DFT results

Mn6ZnGe [P-6m2, No. 187] was studied in DFT-PBEsol, where its net magnetic moment equals 0.76 μB per atom.
Rh4Ni3 [Cm, No. 8] (at 7.5 GPa) was studied in DFT-r2SCAN, where its net magnetic moment equals 0.58 μB per atom.
Fe2Co2Ga [R-3m, No. 166] was studied in HSE03, where its net magnetic moment equals 1.82 μB per atom.
RhCo7 [Fm-3m] (+4.5% biaxial strain in the (001) plane, other dimensions held) was studied in SOGGA, where its net magnetic moment equals 1.61 μB per atom.
Within DFT-HSE06, Fe6BSi2 [P-62m, No. 189] (+3% biaxial strain in the (0001) plane, other dimensions held) is found to have a net magnetic moment of 1.69 μB per atom.
YCr2AlO6 [R3] (R3 order with 50% unlike pairs) was studied in DFT-HSE06 (remark: not the ground state), where its net magnetic moment equals 0.60 μB per atom.
FeSnPb [Ima2, No. 46] was studied in v2-sregTM, where its net magnetic moment equals 0.65 μB per atom.
InFeB2O6 [R-3, No. 148] (spins up-up-down) was studied in DFT-HSE06, where its net magnetic moment equals 0.17 μB per atom.
In experiments on PdNiF6 (LiSbF6 type, R-3), the saturation moment per atom is 0.177 μB (4.2 K, magnetization vs 1/H). PdNiF6 [R-3] (spins up-down-up-down) was studied in LDA+U, where its net magnetic moment equals 0.00 μB per atom.
Within HISS, Co2Te [Cmcm, No. 63] is found to have a net magnetic moment of 1.28 μB per atom.
Ru2Co2Cu2AlGa [P4mm, No. 99] was studied in DFT-PBEsol, where its net magnetic moment equals 0.42 μB per atom.
Within mBEEF, HfCo6Sn [P4/mmm] is found to have a net magnetic moment of 1.02 μB per atom.
Within HSEsol, Co5Ni [Cmmm, No. 65] (-0.8% uniaxial strain along [100]) is found to have a net magnetic moment of 1.72 μB per atom.
Fe3B2 [P4/mbm] was studied in DFT-r2SCAN, where its net magnetic moment equals 1.37 μB per atom.
Within PBEsol+SOC, Fe3Mn2 [I4/mmm] is found to have a net magnetic moment of 1.62 μB per atom.
Experiment gives unstrained CuCr2S4 (spinel, Fd-3m) a saturation moment per atom of 0.657 μB (4.5 K). Within optB88-vdW, CuCr2S4 [I41/amd] (+2% biaxial strain in the (001) plane, other dimensions held) is found to have a net magnetic moment of 0.72 μB per atom.